DFT results

With PET-OMat-S (machine-learned potential), we obtain for CrPt₅ (Cm) a ΘD (elastic) of 243.2 K.
Calculations on Y2Si2O7 (P43212) with DFT-PBEsol yield a ΘD (elastic) of 575.5 K.
With PET-OMAD-S (machine-learned potential), we obtain for Ga₆P₅As (C2) a ΘD (elastic) of 382.4 K.
With DFT-r2SCAN, we obtain for Co₄W₂SiGe₃ (Amm2) a ΘD (elastic) of 315.9 K.